Relaxed structures from a DFT study of the etch step *Ga + *OH + HCl(g) + H2O(g) → *Ga-Cl + H2O(g) + H2O(g) (HCl turning OH into H2O, with H2O as the proton's relay) on GaAs(110), with one OH on each top Ga and one H on each top As

They can include metastable forms and reference structures, such as a clean host or a free molecule. Learned potentials proposed many of the starting structures, and made any amorphous part.

A slab (As30ClGa30H27O13), relaxed in r2SCAN+rVV10 with the first 42 atoms held:
101
Lattice="11.9803 0 0 0 11.2952 0 0 0 27.5" pbc="T T F"
H 0.693 4.458 6.005
H 4.683 4.457 6.003
H 8.671 4.458 6
H 0.688 10.106 6.002
H 4.677 10.106 6
H 8.676 10.107 6.001
O 3.862 4.509 6.504
O 7.853 4.507 6.505
O 11.853 4.505 6.507
O 3.858 10.156 6.504
O 7.857 10.155 6.505
O 11.848 10.156 6.504
H 2.028 2.266 6.864
H 6.022 2.264 6.863
H 10.014 2.266 6.864
H 2.027 7.912 6.863
H 6.022 7.912 6.863
H 10.016 7.911 6.863
Ga 0.007 5.607 7.942
Ga 4 5.609 7.94
Ga 7.993 5.608 7.94
Ga 0.006 11.257 7.94
Ga 3.999 11.257 7.94
Ga 7.994 11.256 7.94
As 2.003 1.36 8.065
As 5.997 1.359 8.065
As 9.991 1.36 8.066
As 2.004 7.007 8.065
As 5.997 7.007 8.065
As 9.991 7.006 8.065
Ga 1.995 2.848 10.015
Ga 5.989 2.847 10.014
Ga 9.982 2.848 10.015
As 0 4.254 9.992
As 3.993 4.253 9.988
As 7.986 4.253 9.988
Ga 1.995 8.495 10.015
Ga 5.989 8.495 10.014
Ga 9.983 8.493 10.014
As -0.001 9.901 9.988
As 3.993 9.901 9.988
As 7.987 9.9 9.988
Ga 0 0.007 11.984
Ga 7.981 0.003 11.992
As 2 1.408 11.986
As 5.986 1.416 11.987
As 9.98 1.415 11.999
Ga -0.001 5.641 12.007
Ga 3.983 5.663 11.979
Ga 7.996 5.655 11.989
As 1.988 7.07 12.001
As 5.992 7.061 11.996
As 9.989 7.069 11.989
Ga 3.995 11.282 12.006
Ga 5.999 2.9 13.923
Ga 9.987 8.535 13.941
Ga 1.993 2.823 13.969
Ga 9.974 2.823 13.999
As 11.976 4.232 14.015
As 3.976 4.251 13.963
As 8.006 4.273 13.996
Ga 1.978 8.476 14.004
Ga 6.003 8.46 13.999
As 0.008 9.918 13.986
As 3.999 9.867 14.018
As 7.973 9.909 14.003
As 2.002 1.335 15.924
As 6.003 1.454 15.868
As 9.984 7.076 15.88
Ga 4.051 0.024 15.989
As 9.982 1.327 15.961
Ga 3.984 5.554 16.02
As 5.998 6.949 15.95
As 1.98 6.967 15.953
Ga 7.936 11.288 16.041
Ga 8.046 5.608 16.068
Ga 11.914 5.611 16.054
Ga 0.001 11.213 16.07
H 2.082 2.265 17.103
H 5.977 2.343 17.079
H 1.986 7.885 17.147
H 5.99 7.872 17.14
H 10.046 7.971 17.088
H 9.986 2.241 17.156
O 3.91 4.283 17.315
O 11.911 9.97 17.376
O 8.184 4.518 17.5
O 11.476 4.615 17.506
O 7.51 10.25 17.479
O 4.156 10.331 17.547
H 0.172 4.013 17.837
H 9.108 4.479 17.786
H 5.077 10.263 17.837
H 8.269 9.983 18.006
H 0.57 10.148 18.082
H 4.152 4.596 18.192
H 2.969 10.591 18.598
O 2.129 10.726 19.135
H 1.339 0.846 19.295
Cl 0.524 1.896 19.466
H 2.296 10.358 20.007

A slab (As30ClGa30H27O13), relaxed in r2SCAN+rVV10 with the first 42 atoms held:
101
Lattice="11.9803 0 0 0 11.2952 0 0 0 27.5" pbc="T T F"
H 0.693 4.458 6.005
H 4.683 4.457 6.003
H 8.671 4.458 6
H 0.688 10.106 6.002
H 4.677 10.106 6
H 8.676 10.107 6.001
O 3.862 4.509 6.504
O 7.853 4.507 6.505
O 11.853 4.505 6.507
O 3.858 10.156 6.504
O 7.857 10.155 6.505
O 11.848 10.156 6.504
H 2.028 2.266 6.864
H 6.022 2.264 6.863
H 10.014 2.266 6.864
H 2.027 7.912 6.863
H 6.022 7.912 6.863
H 10.016 7.911 6.863
Ga 0.007 5.607 7.942
Ga 4 5.609 7.94
Ga 7.993 5.608 7.94
Ga 0.006 11.257 7.94
Ga 3.999 11.257 7.94
Ga 7.994 11.256 7.94
As 2.003 1.36 8.065
As 5.997 1.359 8.065
As 9.991 1.36 8.066
As 2.004 7.007 8.065
As 5.997 7.007 8.065
As 9.991 7.006 8.065
Ga 1.995 2.848 10.015
Ga 5.989 2.847 10.014
Ga 9.982 2.848 10.015
As 0 4.254 9.992
As 3.993 4.253 9.988
As 7.986 4.253 9.988
Ga 1.995 8.495 10.015
Ga 5.989 8.495 10.014
Ga 9.983 8.493 10.014
As -0.001 9.901 9.988
As 3.993 9.901 9.988
As 7.987 9.9 9.988
Ga 3.999 0.01 11.983
Ga 11.969 0.009 11.987
As 1.995 1.413 11.996
As 5.995 1.417 11.986
As 9.975 1.416 11.998
Ga 11.979 5.635 12.008
Ga 3.986 5.657 11.99
Ga 7.996 5.66 11.981
As 1.989 7.067 11.988
As 5.991 7.062 11.997
As 9.991 7.066 11.996
Ga 7.986 11.282 12.006
Ga 5.99 2.9 13.922
Ga 1.984 8.54 13.934
Ga 1.999 2.83 13.987
Ga 9.985 2.821 13.998
As 0.001 4.239 14.02
As 3.977 4.267 13.997
As 8.006 4.257 13.97
Ga 5.984 8.454 14.007
Ga 9.987 8.473 13.994
As 4.009 9.9 13.978
As 7.98 9.875 14.018
As 11.96 9.914 13.989
As 2.014 1.332 15.942
As 6.015 1.442 15.859
As 10.003 6.973 15.948
As 1.984 7.092 15.871
Ga 4.064 0.008 15.977
As 9.992 1.326 15.96
Ga 8.007 5.56 16.032
As 5.979 6.939 15.96
Ga 7.953 11.274 16.035
Ga 0.058 5.61 16.07
Ga 3.906 5.622 16.053
Ga 0.02 11.217 16.064
H 2.036 2.239 17.141
H 6.022 2.308 17.09
H 9.981 2.25 17.147
H 6.019 7.862 17.148
H 10.007 7.894 17.14
H 1.975 7.991 17.076
O 7.987 4.314 17.351
O 4.246 10.182 17.438
O 0.174 4.537 17.514
O 3.364 4.648 17.483
O -0.001 10.061 17.453
O 7.532 10.213 17.461
H 5.165 10.187 17.743
H 3.946 3.969 17.84
H 1.1 4.485 17.792
H 8.499 4.568 18.124
H 8.238 10.122 18.108
H 0.678 10.302 18.101
H 3.142 10.452 18.518
O 2.393 10.808 19.099
H 3.096 0.898 19.381
Cl 3.837 2.017 19.567
H 2.417 10.304 19.919

A slab (As30ClGa30H27O13), relaxed in r2SCAN+rVV10 with the first 42 atoms held:
101
Lattice="11.9803 0 0 0 11.2952 0 0 0 27.5" pbc="T T F"
H 0.693 4.458 6.005
H 4.683 4.457 6.003
H 8.671 4.458 6
H 0.688 10.106 6.002
H 4.677 10.106 6
H 8.676 10.107 6.001
O 3.862 4.509 6.504
O 7.853 4.507 6.505
O 11.853 4.505 6.507
O 3.858 10.156 6.504
O 7.857 10.155 6.505
O 11.848 10.156 6.504
H 2.028 2.266 6.864
H 6.022 2.264 6.863
H 10.014 2.266 6.864
H 2.027 7.912 6.863
H 6.022 7.912 6.863
H 10.016 7.911 6.863
Ga 0.007 5.607 7.942
Ga 4 5.609 7.94
Ga 7.993 5.608 7.94
Ga 0.006 11.257 7.94
Ga 3.999 11.257 7.94
Ga 7.994 11.256 7.94
As 2.003 1.36 8.065
As 5.997 1.359 8.065
As 9.991 1.36 8.066
As 2.004 7.007 8.065
As 5.997 7.007 8.065
As 9.991 7.006 8.065
Ga 1.995 2.848 10.015
Ga 5.989 2.847 10.014
Ga 9.982 2.848 10.015
As 0 4.254 9.992
As 3.993 4.253 9.988
As 7.986 4.253 9.988
Ga 1.995 8.495 10.015
Ga 5.989 8.495 10.014
Ga 9.983 8.493 10.014
As -0.001 9.901 9.988
As 3.993 9.901 9.988
As 7.987 9.9 9.988
Ga 3.999 0.012 11.981
Ga 11.968 0.008 11.988
As 1.994 1.414 11.996
As 5.996 1.417 11.985
As 9.976 1.417 11.999
Ga -0.001 5.635 12.009
Ga 3.987 5.657 11.991
Ga 7.998 5.66 11.98
As 1.99 7.067 11.988
As 5.991 7.061 11.996
As 9.993 7.066 11.998
Ga 7.987 11.282 12.005
Ga 5.993 2.899 13.921
Ga 1.984 8.542 13.933
Ga 1.999 2.829 13.988
Ga 9.987 2.821 14
As 0.002 4.24 14.022
As 3.978 4.266 13.998
As 8.008 4.256 13.969
Ga 5.983 8.459 14.002
Ga 9.987 8.467 14.001
As 4.008 9.903 13.974
As 7.982 9.873 14.016
As 11.958 9.913 13.992
As 2.018 1.329 15.943
As 6.019 1.441 15.858
As 1.983 7.095 15.87
Ga 4.07 0.006 15.976
As 9.995 1.327 15.963
Ga 7.996 5.56 16.026
As 5.976 6.948 15.954
As 10.001 6.965 15.956
Ga 7.957 11.271 16.031
Ga 0.062 5.608 16.074
Ga 3.906 5.626 16.05
Ga 0.022 11.216 16.068
H 2.037 2.238 17.141
H 6.031 2.31 17.085
H 9.977 2.254 17.148
H 6.014 7.869 17.143
H 10 7.89 17.145
H 1.978 7.99 17.079
O 7.951 4.293 17.325
O 4.266 10.166 17.424
O 7.544 10.193 17.447
O 0.21 4.531 17.512
O 3.379 4.661 17.491
O -0.001 10.068 17.462
H 5.187 10.179 17.727
H 3.956 3.966 17.825
H 1.141 4.492 17.78
H 8.215 10.174 18.135
H 0.693 10.295 18.1
H 8.274 4.598 18.178
H 3.166 10.416 18.509
O 2.417 10.768 19.092
H 3.13 0.86 19.364
Cl 3.881 1.975 19.529
H 2.442 10.262 19.911

A slab (As30ClGa30H23O11), relaxed in r2SCAN+rVV10 with the first 42 atoms held:
95
Lattice="11.9803 0 0 0 11.2952 0 0 0 27.5" pbc="T T F"
H 0.693 4.458 6.005
H 4.683 4.457 6.003
H 8.671 4.458 6
H 0.688 10.106 6.002
H 4.677 10.106 6
H 8.676 10.107 6.001
O 3.862 4.509 6.504
O 7.853 4.507 6.505
O 11.853 4.505 6.507
O 3.858 10.156 6.504
O 7.857 10.155 6.505
O 11.848 10.156 6.504
H 2.028 2.266 6.864
H 6.022 2.264 6.863
H 10.014 2.266 6.864
H 2.027 7.912 6.863
H 6.022 7.912 6.863
H 10.016 7.911 6.863
Ga 0.007 5.607 7.942
Ga 4 5.609 7.94
Ga 7.993 5.608 7.94
Ga 0.006 11.257 7.94
Ga 3.999 11.257 7.94
Ga 7.994 11.256 7.94
As 2.003 1.36 8.065
As 5.997 1.359 8.065
As 9.991 1.36 8.066
As 2.004 7.007 8.065
As 5.997 7.007 8.065
As 9.991 7.006 8.065
Ga 1.995 2.848 10.015
Ga 5.989 2.847 10.014
Ga 9.982 2.848 10.015
As 0 4.254 9.992
As 3.993 4.253 9.988
As 7.986 4.253 9.988
Ga 1.995 8.495 10.015
Ga 5.989 8.495 10.014
Ga 9.983 8.493 10.014
As -0.001 9.901 9.988
As 3.993 9.901 9.988
As 7.987 9.9 9.988
Ga 0.001 -0.001 11.994
Ga 3.994 0.001 11.995
Ga 7.982 -0.001 11.99
As 1.997 1.415 11.993
As 5.991 1.415 11.997
As 9.983 1.412 11.986
Ga 3.998 5.642 11.999
Ga 7.982 5.651 11.991
Ga 11.979 5.66 11.986
As 2.002 7.063 11.995
As 5.988 7.069 11.997
As 9.98 7.068 11.993
Ga 9.983 2.86 13.948
Ga 5.999 2.828 13.992
Ga 1.993 2.861 13.961
As 4.004 4.246 14.005
As 7.983 4.254 13.992
As 11.977 4.258 13.978
Ga 1.985 8.483 13.984
Ga 5.999 8.486 13.986
Ga 9.977 8.494 13.977
As -0.001 9.902 14.004
As 3.992 9.882 13.996
As 7.986 9.905 14
As 6.018 1.326 15.947
As 1.99 1.379 15.913
As 9.996 1.399 15.898
As 1.991 6.979 15.919
As 6.001 7.005 15.938
As 9.986 7.005 15.924
Ga 7.994 5.601 16.046
Ga 11.969 5.591 16.034
Ga 3.983 11.284 15.994
Ga 11.968 11.273 16.044
Ga 4.003 5.603 16.055
Ga 8.044 11.241 16.063
H 5.993 2.233 17.147
H 2.054 2.274 17.12
H 10.028 2.304 17.1
H 1.985 7.877 17.125
H 6.026 7.914 17.137
H 10.008 7.906 17.128
O 3.865 4.484 17.475
O 7.855 4.476 17.461
O 11.829 4.472 17.455
O 8.131 10.106 17.465
O 11.754 10.195 17.488
Cl 3.827 10.024 17.787
H 8.995 10.146 17.891
H 0.652 4.446 17.984
H 4.668 4.458 18.006
H 8.657 4.451 17.994
H 0.579 10.099 18.007

A slab (As30ClGa30H23O11), relaxed in r2SCAN+rVV10 with the first 42 atoms held:
95
Lattice="11.9803 0 0 0 11.2952 0 0 0 27.5" pbc="T T F"
H 0.693 4.458 6.005
H 4.682 4.457 6.003
H 8.671 4.458 6
H 0.688 10.106 6.002
H 4.677 10.106 6
H 8.676 10.107 6.001
O 3.862 4.509 6.504
O 7.853 4.507 6.505
O 11.853 4.505 6.507
O 3.858 10.156 6.504
O 7.857 10.155 6.505
O 11.848 10.156 6.504
H 2.028 2.266 6.864
H 6.022 2.264 6.863
H 10.014 2.266 6.864
H 2.027 7.912 6.863
H 6.022 7.912 6.863
H 10.016 7.911 6.863
Ga 0.007 5.608 7.942
Ga 4 5.609 7.94
Ga 7.993 5.608 7.94
Ga 0.006 11.257 7.94
Ga 3.999 11.257 7.94
Ga 7.994 11.256 7.94
As 2.003 1.36 8.065
As 5.998 1.359 8.064
As 9.991 1.36 8.066
As 2.004 7.007 8.065
As 5.997 7.007 8.065
As 9.991 7.006 8.065
Ga 1.995 2.848 10.015
Ga 5.989 2.847 10.014
Ga 9.982 2.848 10.015
As 0 4.254 9.992
As 3.993 4.253 9.988
As 7.986 4.253 9.988
Ga 1.995 8.494 10.015
Ga 5.989 8.495 10.014
Ga 9.983 8.494 10.014
As -0.001 9.901 9.988
As 3.993 9.901 9.988
As 7.987 9.9 9.988
Ga -0.001 0 11.994
Ga 3.993 0.002 11.995
Ga 7.983 0.006 11.985
As 1.996 1.417 11.992
As 5.989 1.419 11.997
As 9.983 1.415 11.994
Ga 7.988 5.646 11.996
Ga 3.996 5.652 11.99
Ga 11.975 5.654 11.991
As 1.997 7.065 11.996
As 5.992 7.064 11.993
As 9.982 7.067 11.992
Ga 1.996 2.877 13.949
Ga 5.995 2.849 13.98
Ga 9.983 2.832 13.983
As 4.002 4.262 13.995
As 7.994 4.251 14.003
As 11.967 4.256 13.989
Ga 1.981 8.484 13.986
Ga 5.993 8.479 13.983
Ga 9.985 8.492 13.975
As -0.001 9.906 14.004
As 3.991 9.883 13.998
As 7.985 9.889 13.974
As 6.018 1.348 15.927
As 9.996 1.339 15.935
As 1.998 1.403 15.895
As 1.991 6.983 15.926
As 6.002 7.005 15.939
As 9.99 7.021 15.929
Ga 3.986 0.011 15.983
Ga 11.966 5.599 16.041
Ga 8.009 11.205 16.023
Ga 4.004 5.607 16.051
Ga 8.003 5.611 16.05
Ga 0.03 11.254 16.062
H 6.001 2.246 17.134
H 2.067 2.292 17.107
H 9.999 2.252 17.131
H 1.98 7.881 17.131
H 6.027 7.927 17.126
H 9.999 7.94 17.119
O 7.989 9.937 17.315
O 3.878 4.477 17.465
O 7.898 4.488 17.472
O 11.814 4.478 17.46
O 0.046 10.152 17.494
Cl 3.828 10.064 17.794
H 0.909 10.147 17.924
H 0.634 4.45 17.996
H 4.675 4.474 18.004
H 8.715 4.475 17.981
H 8.198 10.266 18.194

A slab (As30ClGa30H23O11), relaxed in r2SCAN+rVV10 with the first 42 atoms held:
95
Lattice="11.9803 0 0 0 11.2952 0 0 0 27.5" pbc="T T F"
H 0.693 4.458 6.005
H 4.683 4.457 6.003
H 8.671 4.458 6
H 0.688 10.106 6.002
H 4.677 10.106 6
H 8.676 10.107 6.001
O 3.862 4.509 6.504
O 7.853 4.507 6.505
O 11.853 4.505 6.507
O 3.858 10.156 6.504
O 7.857 10.155 6.505
O 11.848 10.156 6.504
H 2.028 2.266 6.864
H 6.022 2.264 6.863
H 10.014 2.266 6.864
H 2.027 7.912 6.863
H 6.022 7.912 6.863
H 10.016 7.911 6.863
Ga 0.007 5.607 7.942
Ga 4 5.609 7.94
Ga 7.993 5.608 7.94
Ga 0.006 11.257 7.94
Ga 3.999 11.257 7.94
Ga 7.994 11.256 7.94
As 2.003 1.36 8.065
As 5.997 1.359 8.065
As 9.991 1.36 8.066
As 2.004 7.007 8.065
As 5.997 7.007 8.065
As 9.991 7.006 8.065
Ga 1.995 2.848 10.015
Ga 5.989 2.847 10.014
Ga 9.982 2.848 10.015
As 0 4.254 9.992
As 3.993 4.253 9.988
As 7.986 4.253 9.988
Ga 1.995 8.495 10.015
Ga 5.989 8.495 10.014
Ga 9.983 8.493 10.014
As -0.001 9.901 9.988
As 3.993 9.901 9.988
As 7.987 9.9 9.988
Ga 0 0 11.993
Ga 3.994 0.001 11.995
Ga 7.982 0 11.989
As 1.997 1.415 11.992
As 5.99 1.416 11.997
As 9.983 1.412 11.987
Ga 3.998 5.644 11.997
Ga 7.984 5.649 11.992
Ga 11.977 5.659 11.987
As 2.001 7.062 11.995
As 5.989 7.068 11.997
As 9.98 7.068 11.993
Ga 5.997 2.833 13.989
Ga 1.995 2.866 13.957
Ga 9.983 2.851 13.957
As 4.004 4.251 14.003
As 7.985 4.253 13.995
As 11.974 4.256 13.98
Ga 1.985 8.483 13.984
Ga 5.999 8.486 13.984
Ga 9.978 8.494 13.976
As 0 9.901 14.002
As 3.992 9.882 13.995
As 7.986 9.903 13.997
As 6.016 1.332 15.942
As 1.993 1.385 15.907
As 9.999 1.383 15.91
As 1.991 6.98 15.921
As 6.001 7.008 15.938
As 9.987 7.007 15.925
Ga 7.993 5.604 16.048
Ga 11.969 5.592 16.035
Ga 0.002 11.266 16.046
Ga 3.983 11.287 15.992
Ga 4.004 5.606 16.056
Ga 8.034 11.237 16.059
H 5.995 2.235 17.144
H 2.055 2.278 17.116
H 10.027 2.292 17.108
H 1.98 7.88 17.126
H 6.029 7.919 17.135
H 10.011 7.909 17.128
O 3.871 4.487 17.476
O 7.854 4.483 17.466
O 11.827 4.471 17.455
O 8.071 10.087 17.452
O 11.828 10.176 17.487
Cl 3.821 10.033 17.789
H 8.899 10.145 17.941
H 0.647 4.451 17.989
H 4.679 4.456 17.999
H 8.659 4.452 17.992
H 0.665 10.121 17.994

A slab (As30ClGa30H27O13), relaxed in r2SCAN+rVV10 with the first 42 atoms held:
101
Lattice="11.9803 0 0 0 11.2952 0 0 0 27.5" pbc="T T F"
H 0.693 4.458 6.005
H 4.683 4.457 6.003
H 8.671 4.458 6
H 0.688 10.106 6.002
H 4.677 10.106 6
H 8.676 10.107 6.001
O 3.862 4.509 6.504
O 7.853 4.507 6.505
O 11.853 4.505 6.507
O 3.858 10.156 6.504
O 7.857 10.155 6.505
O 11.848 10.156 6.504
H 2.028 2.266 6.864
H 6.022 2.264 6.863
H 10.014 2.266 6.864
H 2.027 7.912 6.863
H 6.022 7.912 6.863
H 10.016 7.911 6.863
Ga 0.007 5.607 7.942
Ga 4 5.609 7.94
Ga 7.993 5.608 7.94
Ga 0.006 11.257 7.94
Ga 3.999 11.257 7.94
Ga 7.994 11.256 7.94
As 2.003 1.36 8.065
As 5.997 1.359 8.065
As 9.991 1.36 8.066
As 2.004 7.007 8.065
As 5.997 7.007 8.065
As 9.991 7.006 8.065
Ga 1.995 2.848 10.015
Ga 5.989 2.847 10.014
Ga 9.982 2.848 10.015
As 0 4.254 9.992
As 3.993 4.253 9.988
As 7.986 4.253 9.988
Ga 1.995 8.495 10.015
Ga 5.989 8.495 10.014
Ga 9.983 8.493 10.014
As -0.001 9.901 9.988
As 3.993 9.901 9.988
As 7.987 9.9 9.988
Ga 3.987 0.009 11.986
Ga 7.998 0.003 11.993
As 1.99 1.409 11.988
As 5.993 1.415 11.987
As 9.988 1.414 11.998
Ga 11.975 5.646 11.995
Ga 3.983 5.661 11.988
Ga 7.997 5.655 11.988
As 1.989 7.069 12
As 5.992 7.064 11.986
As 9.986 7.069 11.998
Ga 11.975 11.279 12.006
Ga 5.99 2.911 13.915
Ga 6.001 8.531 13.935
Ga 1.998 2.832 13.967
Ga 9.965 2.815 14
As 11.971 4.219 13.977
As 3.974 4.272 13.993
As 8.002 4.273 13.995
Ga 1.998 8.469 14.005
Ga 9.98 8.456 14.011
As 3.986 9.9 13.988
As 8.005 9.909 14.007
As 11.974 9.871 14.017
As 1.993 1.346 15.917
As 5.996 1.457 15.851
As 6.001 7.073 15.869
Ga 4.045 0.032 15.971
Ga 7.926 0.001 16.039
As 9.981 1.328 15.97
Ga 0.022 5.532 16.025
As 9.988 6.937 15.962
As 2.013 6.963 15.959
Ga 4.066 5.618 16.057
Ga 7.931 5.6 16.071
Ga 0.011 11.216 16.063
H 1.981 2.259 17.113
H 5.959 2.329 17.075
H 1.965 7.89 17.146
H 6.001 7.968 17.077
H 9.987 2.259 17.152
H 10.049 7.858 17.155
O 0.102 4.23 17.284
O 7.745 4.509 17.495
O 4.536 4.616 17.491
O 0.034 10.074 17.466
O 4.2 10.304 17.507
O 7.457 10.274 17.478
H 6.814 4.491 17.762
H 5.13 10.25 17.773
H 3.863 4.051 17.892
H 8.198 9.963 18.007
H 0.674 10.368 18.13
H 0.187 4.532 18.193
H 3.145 10.699 18.575
O 2.369 11.032 19.143
H 2.625 1.206 19.395
Cl 2.872 2.536 19.642
H 2.441 10.587 19.994

A slab (As30ClGa30H27O13), relaxed in r2SCAN+rVV10 with the first 42 atoms held:
101
Lattice="11.9803 0 0 0 11.2952 0 0 0 27.5" pbc="T T F"
H 0.693 4.458 6.005
H 4.683 4.457 6.003
H 8.671 4.458 6
H 0.688 10.106 6.002
H 4.677 10.106 6
H 8.676 10.107 6.001
O 3.862 4.509 6.504
O 7.853 4.507 6.505
O 11.853 4.505 6.507
O 3.858 10.156 6.504
O 7.857 10.155 6.505
O 11.848 10.156 6.504
H 2.028 2.266 6.864
H 6.022 2.264 6.863
H 10.014 2.266 6.864
H 2.027 7.912 6.863
H 6.022 7.912 6.863
H 10.016 7.911 6.863
Ga 0.007 5.607 7.942
Ga 4 5.609 7.94
Ga 7.993 5.608 7.94
Ga 0.006 11.257 7.94
Ga 3.999 11.257 7.94
Ga 7.994 11.256 7.94
As 2.003 1.36 8.065
As 5.997 1.359 8.065
As 9.991 1.36 8.066
As 2.004 7.007 8.065
As 5.997 7.007 8.065
As 9.991 7.006 8.065
Ga 1.995 2.848 10.015
Ga 5.989 2.847 10.014
Ga 9.982 2.848 10.015
As 0 4.254 9.992
As 3.993 4.253 9.988
As 7.986 4.253 9.988
Ga 1.995 8.495 10.015
Ga 5.989 8.495 10.014
Ga 9.983 8.493 10.014
As -0.001 9.901 9.988
As 3.993 9.901 9.988
As 7.987 9.9 9.988
Ga 3.999 0.01 11.982
Ga 11.969 0.009 11.987
As 1.995 1.414 11.996
As 5.996 1.418 11.986
As 9.976 1.417 11.998
Ga -0.001 5.635 12.008
Ga 3.987 5.657 11.99
Ga 7.996 5.66 11.981
As 1.99 7.067 11.989
As 5.991 7.062 11.997
As 9.992 7.066 11.997
Ga 7.987 11.283 12.005
Ga 5.992 2.899 13.923
Ga 1.984 8.539 13.935
Ga 1.999 2.829 13.988
Ga 9.986 2.823 13.998
As 0.002 4.239 14.021
As 3.978 4.265 13.998
As 8.007 4.257 13.97
Ga 5.984 8.456 14.005
Ga 9.987 8.472 13.995
As 4.009 9.9 13.976
As 7.981 9.875 14.017
As 11.96 9.914 13.99
As 2.016 1.329 15.943
As 6.017 1.44 15.861
As 1.984 7.091 15.873
Ga 4.068 0.005 15.977
As 9.994 1.328 15.96
Ga 8.004 5.563 16.031
As 5.978 6.943 15.957
As 10.002 6.972 15.95
Ga 7.956 11.272 16.034
Ga 0.058 5.61 16.07
Ga 3.908 5.623 16.053
Ga 0.019 11.217 16.066
H 2.04 2.237 17.141
H 6.026 2.305 17.091
H 9.982 2.251 17.148
H 6.017 7.863 17.146
H 10.007 7.895 17.141
H 1.976 7.988 17.079
O 7.973 4.314 17.347
O 4.255 10.164 17.425
O 0.172 4.536 17.514
O 3.376 4.65 17.487
O 11.969 10.064 17.456
O 7.545 10.203 17.456
H 5.173 10.181 17.738
H 3.964 3.971 17.836
H 1.097 4.485 17.798
H 8.457 4.575 18.136
H 8.241 10.141 18.116
H 0.679 10.288 18.099
H 3.153 10.408 18.506
O 2.403 10.755 19.092
H 3.105 0.841 19.369
Cl 3.851 1.961 19.538
H 2.433 10.247 19.909

A slab (As30ClGa30H23O11), relaxed in r2SCAN+rVV10 with the first 42 atoms held:
95
Lattice="11.9803 0 0 0 11.2952 0 0 0 27.5" pbc="T T F"
H 0.693 4.458 6.005
H 4.683 4.457 6.003
H 8.671 4.458 6
H 0.688 10.106 6.002
H 4.677 10.106 6
H 8.676 10.107 6.001
O 3.862 4.509 6.504
O 7.853 4.507 6.505
O 11.853 4.505 6.507
O 3.858 10.156 6.504
O 7.857 10.155 6.505
O 11.848 10.156 6.504
H 2.028 2.266 6.864
H 6.022 2.264 6.863
H 10.014 2.266 6.864
H 2.027 7.912 6.863
H 6.022 7.912 6.863
H 10.016 7.911 6.863
Ga 0.007 5.607 7.942
Ga 4 5.609 7.94
Ga 7.993 5.608 7.94
Ga 0.006 11.257 7.94
Ga 3.999 11.257 7.94
Ga 7.994 11.256 7.94
As 2.003 1.36 8.065
As 5.997 1.359 8.065
As 9.991 1.36 8.066
As 2.004 7.007 8.065
As 5.997 7.007 8.065
As 9.991 7.006 8.065
Ga 1.995 2.848 10.015
Ga 5.989 2.847 10.014
Ga 9.982 2.848 10.015
As 0 4.254 9.992
As 3.993 4.253 9.988
As 7.986 4.253 9.988
Ga 1.995 8.495 10.015
Ga 5.989 8.495 10.014
Ga 9.983 8.493 10.014
As -0.001 9.901 9.988
As 3.993 9.901 9.988
As 7.987 9.9 9.988
Ga 3.994 5.688 11.942
Ga 0.014 0.006 11.988
Ga 7.971 0.007 11.988
As 2.023 1.382 11.974
As 5.963 1.383 11.974
As 9.982 1.401 11.991
Ga 7.99 5.675 11.979
Ga 11.974 5.677 11.983
As 2 7.084 12.011
As 5.987 7.086 12.01
As 9.982 7.092 11.996
Ga 3.993 11.181 12.096
Ga 1.965 2.833 13.914
Ga 6.031 2.838 13.913
As 3.994 4.197 13.874
Ga 9.975 2.822 13.97
As 8.005 4.268 13.968
As 11.958 4.251 13.965
Ga 2.135 8.54 13.987
Ga 5.852 8.542 13.987
Ga 9.981 8.555 13.955
As 0.059 9.874 13.976
As 7.928 9.879 13.978
As 3.992 10.076 14.28
As 9.986 1.29 15.914
Ga 4.001 5.513 15.879
As 2.01 6.927 15.921
As 5.978 6.938 15.919
As 9.983 7.077 15.885
Ga 8.034 5.617 16.023
Ga 11.924 5.606 15.993
Ga 0.063 11.189 16.011
Ga 7.925 11.193 16.016
As 1.867 1.649 16.061
As 6.136 1.655 16.06
H 1.119 2.734 16.814
H 6.881 2.738 16.82
Ga 4.001 2.101 17.149
H 10.006 2.198 17.117
H 9.992 7.959 17.103
O 4.013 4.085 17.202
H 2.074 7.782 17.16
H 5.905 7.784 17.163
O 11.676 4.462 17.405
O 0.159 9.992 17.365
O 7.835 9.996 17.371
O 8.107 4.556 17.497
H 9.028 4.412 17.748
H 4.224 4.348 18.107
H 11.952 4.84 18.245
H 0.209 10.399 18.235
H 7.673 10.399 18.229
Cl 4.014 1.736 19.293
